With DFT (PBEsol), we obtain for Pt_4/(2×1)-O/W(110) (θ_O = 0.5 ML, O at 3-fold hollow sites) (lowest total energy among the structures sampled, no cluster-surface reaction) (remark: the same calculation in r2SCAN+rVV10 missed its lab check; a larger cell may hold a lower, longer shape; rests on an intact structure that is metastable against reacting with the surface) an energy gain per atom on clustering of isolated adatoms (positive if clustering is favourable) of -0.27 eV, an E_(N−1) + E1 − EN (adsorbed clusters and isolated adatom) of -1.67 eV, an energy per atom above the bulk-metal reference of 0.66 eV and a binding energy relative to separate adsorbed clusters of 2 and 2 atoms (positive if bound) of -1.40 eV.